crystal & system & functional & remark & optical (conductivity) effective mass of electrons in the a direction (undoped host, RBA, same carrier density) [mₑ] & b-axis optical mass m*_opt (undoped host, rigid bands, same electron concentration) [mₑ] & free-carrier optical mass for light polarised along c (rigid-band host, equal electron concentration) [mₑ] \\
\hline
MgZnO₂ (space group 26, Pmc2₁) with an Hf concentration of 6.6×10²⁰ cm⁻³ on Mg sites (3.12% of them) & neutral dopants arranged periodically in an ordered alloy, fixed undoped r2SCAN cell, without spin-orbit interaction & TASK on r²SCAN geometries & the same calculation in HSE06 missed its lab check & 0.502 & 0.531 & 0.513 \\